compound	symmetry	case	theory	remark	isotropic ²⁷Al hyperfine coupling a [MHz]	axial ²⁷Al hyperfine coupling b (A∥ = a + 2b) [MHz]
wurtzite AlN	P63mc	C on N's site next to S on N's site, charge +1, spin 1/2, about Cs symmetry, nucleus: Al with 3 N at 1.85 to 1.86 Å and 1 S at 2.21 Å, 3.15 Å from the atom with the most spin	PBEsol on HSE06 geometries	the isotropic part lacks core polarization	6.33	0.56
sapphire (Al₂O₃)	-	Si_Al-Ge_Al associate, charge -1, spin 1/2, about C3 symmetry, nucleus: Al with 6 O at 1.87 to 2.07 Å, 2.87 Å from the atom with the most spin	r²SCAN on HSE06 geometries	this charge is never the stable one; the isotropic part lacks core polarization	42.2	5.64